At the PBEsol on r2SCAN geometries level, B at an Ta site in a-Ta36Si14N50 (averaged over sites) (remark: not checked against measurements; a learned potential made the glass; only 1 site gave a value) shows a substitution energy (against bulk B and bulk Ta) of 1.53 eV.
According to BEEF-vdW on rescaled rev-vdW-DF2 geometries, In in place of one Si atom 4.5 Å below the Si-terminated CoSi2(111) surface (remark: the same calculation in rev-vdW-DF2 missed its lab check on pure metals; the thin clean slab is slightly more stable with its upper planes slid) has a substitution energy (In taken from gaseous InH3 minus 3/2 H2, Si returned to solid Si) of 0.06 eV and a segregation energy (from the like site 6.1 Å deep, negative if this site is favored) of -0.01 eV.
At the RPBE on rescaled rev-vdW-DF2 geometries level, B in place of one Si atom 2.7 Å below the Si-terminated hexagonal MoSi2(10-11) surface (remark: the same calculation in rev-vdW-DF2 missed its lab check on pure metals) shows a substitution energy (B taken from gaseous BH3 minus 3/2 H2, Si returned to solid Si) of 0.63 eV and a segregation energy (from the like site 4.5 Å deep, negative if this site is favored) of 0.01 eV.
According to BEEF-vdW on rescaled rev-vdW-DF2 geometries, Al_Ru in RuSi(110) (CsCl type, Ru/Si termination, depth 0.2 Å) (remark: the same calculation in rev-vdW-DF2 missed its lab check on pure metals) has a substitution energy (Al taken from solid Al, Ru returned to solid Ru) of 1.03 eV and a segregation energy (from the like site 4.2 Å deep, negative if this site is favored) of -1.32 eV.